PET-OMAD-S (machine-learned potential) run on Bi2SeTe2, 2D slab finished: lowest optical phonon at the zone centre (negative if imaginary) = 36.54 cm⁻¹
PET-OMAD-S (machine-learned potential) run on InGaS3 (indium gallium sulfide) (space group P63/mmc, no. 194) finished: lowest optical phonon at the zone centre (negative if imaginary) = -142.0 cm⁻¹
PW91 run on NiO2 (nickel oxide), 2D slab, -1.5% biaxial strain in its plane finished: lowest optical phonon at the zone centre (negative if imaginary) = 491.1 cm⁻¹
MACE-MPA-0 (machine-learned potential) run on GeC (space group P3m1), -3% biaxial strain in the (0001) plane finished: lowest optical phonon at the zone centre (negative if imaginary) = 87.98 cm⁻¹
DFT (PBE) run on cubic BaZrO3 (space group Pm-3m, no. 221), started as P4mm finished: lowest optical phonon at the zone centre (negative if imaginary) = 98.40 cm⁻¹, mean electronic relative permittivity = 4.877, long-wavelength refractive index (mean over directions) = 2.208, birefringence (extraordinary less ordinary index) = 0.000 [observed: electronic permittivity 4]
DFT (PBE) run on ordered Ge0.75Si0.25 (space group P-4m2, no. 115) finished: lowest optical phonon at the zone centre (negative if imaginary) = 85.28 cm⁻¹
DFT (PBEsol) run on PbHgSSe (space group P4/mmm) finished: lowest optical phonon at the zone centre (negative if imaginary) = -30.64 cm⁻¹
SevenNet-l3i5 (machine-learned potential) run on InAlPSb (space group P-4m2, no. 115), -2% uniaxial strain along [100] finished: lowest optical phonon at the zone centre (negative if imaginary) = 50.69 cm⁻¹
RPBE run on Ba2YNbO6 (barium yttrium niobium oxide) (space group Fm-3m, no. 225) finished: lowest optical phonon at the zone centre (negative if imaginary) = -46.07 cm⁻¹
PET-OMAD-S (machine-learned potential) run on Na6CTe (space group Pmmm, no. 47) finished: lowest optical phonon at the zone centre (negative if imaginary) = -86.25 cm⁻¹
SevenNet-0 (machine-learned potential) run on Sc2LuAlO6 (scandium lutetium aluminum oxide) (space group R3, no. 146) finished: lowest optical phonon at the zone centre (negative if imaginary) = 154.2 cm⁻¹
MACE-MPA-0 (machine-learned potential) run on FeBC (space group P-6m2, no. 187) finished: lowest optical phonon at the zone centre (negative if imaginary) = -146.1 cm⁻¹
MACE-MPA-0 (machine-learned potential) run on CoGe2NiSi4 (space group Pm, no. 6) finished: lowest optical phonon at the zone centre (negative if imaginary) = 41.85 cm⁻¹
PET-OMat-S (machine-learned potential) run on ordered Sn0.2Si0.8C (space group P3m1, no. 156), -2.4% biaxial strain in the (0001) plane finished: lowest optical phonon at the zone centre (negative if imaginary) = 72.38 cm⁻¹
DFT (PBEsol) run on Rb2CaH4 (rubidium calcium hydride) (space group I4/mmm, no. 139), -1% biaxial strain in the (110) plane finished: lowest optical phonon at the zone centre (negative if imaginary) = 57.74 cm⁻¹
DFT (PBEsol) run on Mg3P2 (magnesium phosphide) (space group P-3m1, no. 164), +1% biaxial strain in the (0001) plane, other dimensions held finished: lowest optical phonon at the zone centre (negative if imaginary) = 151.2 cm⁻¹, mean electronic relative permittivity = 9.379, long-wavelength refractive index (mean over directions) = 3.063